I41/amd Sn(100) on P-6m2 ZrTe(10-10), fit 4; r2SCAN+rVV10; work of separation W_sep 0.547 J/m2; shortest film–substrate distance 3.20 angstrom; contact potential difference Φ(Sn) − Φ(ZrTe) -0.588 eV
Tm₂O₃(110) deposited on BeSe(110); r2SCAN+rVV10 with HSE06 band edges (remark: 4f levels left out); valence-band edge of Tm₂O₃ above that of BeSe -2.79 eV; conduction-band edge of Tm₂O₃ above that of BeSe -0.482 eV
MgAg(100)/SrN₂O₆(100) junction; r2SCAN+rVV10; shortest film–substrate distance 1.88 angstrom; dipole-induced potential shift at the interface -1.21 eV
P21/c XeF3(10-1) on Fm-3m BaF2(111); r2SCAN+rVV10; work of separation W_sep 0.213 J/m2; shortest film–substrate distance 2.64 angstrom; dipole-induced potential shift at the interface 0.126 eV
Li(100)/NdZn(100) junction, coincidence cell 4; r2SCAN+rVV10; work of separation W_sep 1.60 J/m2; shortest film–substrate distance 2.52 angstrom; contact potential difference Φ(Li) − Φ(NdZn) -1.00 eV
interface of SiGe (Ge content 46.875%) with Ge on a (001) Ge substrate; HSE06 + SOC; conduction-band edge of Ge above that of Si₀.₅₃₁₂₅Ge₀.₄₆₈₇₅ 0.373 eV; valence-band edge of Si₀.₅₃₁₂₅Ge₀.₄₆₈₇₅ above that of Ge -0.303 eV; theoretical energy gap of Si₀.₅₃₁₂₅Ge₀.₄₆₈₇₅ 0.646 eV; theoretical energy gap of Ge 0.716 eV
CaI₂(0001)/AgScSe₂(0001) junction; r2SCAN+rVV10; work of separation W_sep 0.393 J/m2; shortest film–substrate distance 2.83 angstrom; dipole-induced potential shift at the interface -0.647 eV
β-MoTe₂(001)/BAs(110) junction; r2SCAN+rVV10; shortest film–substrate distance 3.69 angstrom; dipole-induced potential shift at the interface -0.182 eV
PbTiO3/Ba0.5Pb0.5TiO3 on Ba0.5Pb0.5TiO3(001); a dielectric-dependent hybrid + SOC; valence-band edge of PbTiO₃ above that of Ba₀.₅Pb₀.₅TiO₃ 0.287 eV; theoretical energy gap of PbTiO₃ 2.42 eV; theoretical energy gap of Ba₀.₅Pb₀.₅TiO₃ 2.67 eV
Co₂MnSi(111)/In(101) junction; r2SCAN+rVV10; work of separation W_sep 2.90 J/m2; shortest film–substrate distance 2.44 angstrom; contact potential difference Φ(Co₂MnSi) − Φ(In) -0.275 eV
film of YGe(001) on LaTaO₄(100); r2SCAN+rVV10 with HSE06 band edges (remark: this method failed a lab check: a barrier's change between two metals on one substrate); electron Schottky barrier 0.289 eV; hole Schottky barrier 4.71 eV
Fd-3m ZnFe2O4(110) on Fddd SrN6(011); r2SCAN+rVV10 with HSE06 band edges; valence-band edge of ZnFe₂O₄ above that of SrN₆ 0.867 eV; conduction-band edge of ZnFe₂O₄ above that of SrN₆ -1.16 eV
interface of ZnO with MgZnO (Mg content 37.5%) on a (101̄0) GaN substrate; HSE06 + SOC; conduction-band edge of Mg₀.₃₇₅Zn₀.₆₂₅O above that of ZnO 0.477 eV; theoretical energy gap of ZnO 2.47 eV; theoretical energy gap of Mg₀.₃₇₅Zn₀.₆₂₅O 3.33 eV
RbPrSe₂(101̄4) deposited on Cu₃VSe₄(110); r2SCAN+rVV10 with HSE06 band edges (remark: 4f levels left out); valence-band edge of RbPrSe₂ above that of Cu₃VSe₄ -0.687 eV; conduction-band edge of RbPrSe₂ above that of Cu₃VSe₄ 0.131 eV
orthorhombic Ba₂PdO₃ (#71); r²SCAN; net spin moment 0.00 Bohr magnetons per atom
monolayer WSi₂N₄/Ta(100) interface; r2SCAN+rVV10 with HSE06 band edges (remark: the sheet didn't stay whole; this method failed a lab check: a barrier's change between two contacts, against spectra); electron Schottky barrier 0.732 eV; hole Schottky barrier 1.96 eV